{"compound": "indium aluminum antimonide InAl₅Sb₆", "space_group": "C222, #21", "system": "neutral Al vacancy defect (VAl) (site 2 of 3), 24-atom cell", "method": "HSEsol", "remark": "doubtful", "net spin moment of the cell [μB]": 0.000, "largest spin moment on one atom [μB]": 0.000}
{"compound": "ordered Sn₀.₅Si₀.₅O₂", "space_group": "Cmmm, #65", "system": "neutral Sn vacancy defect (VSn), 24-atom cell", "method": "DFT-PBE", "net spin moment of the cell [μB]": 0.000, "largest spin moment on one atom [μB]": 0.000}
{"compound": "Zn2GeO4", "space_group": "I-42d", "system": "neutral Ge vacancy, 28-atom cell", "method": "DFT-PBE", "net spin moment of the cell [μB]": 4, "largest spin moment on one atom [μB]": 0.460}
{"compound": "Al₃P₂As", "space_group": "P3m1, #156", "system": "Ge atom occupying an As lattice site (GeAs), 1 in 4", "method": "DFT-PBEsol", "remark": "doubtful: the moment doesn't fit the electron count, so bands are partly filled on this k-mesh", "net spin moment of the cell [μB]": 0.541, "largest spin moment on one atom [μB]": 0.121}
{"compound": "ordered GaSe₀.₅S₀.₅", "space_group": "P6̄m2, #187", "system": "neutral antisite Se on the Ga sublattice (SeGa) (next to 1 Ga and 3 S), 32-atom cell", "method": "DFT (LDA)", "net spin moment of the cell [μB]": 0.979, "largest spin moment on one atom [μB]": 0.441}
{"compound": "Sr₂BN₂Br", "space_group": "R3̄m, #166", "system": "neutral N vacancy defect (VN), 24-atom cell", "method": "DFT-r2SCAN", "net spin moment of the cell [μB]": 1, "largest spin moment on one atom [μB]": 0.093}
{"compound": "ordered Ga₀.₅Al₁.₅O₃", "space_group": "R3, #146", "system": "Pb atom occupying a Ga lattice site (PbGa), 1 in 4", "method": "DFT (LDA)", "net spin moment of the cell [μB]": 0.997, "largest spin moment on one atom [μB]": 0.494}
{"compound": "novgorodovaite (CaCH₂O₃Cl)", "system": "Te atom occupying a Cl lattice site (TeCl), 1 in 4", "method": "DFT-r2SCAN", "net spin moment of the cell [μB]": 1, "largest spin moment on one atom [μB]": 0.465}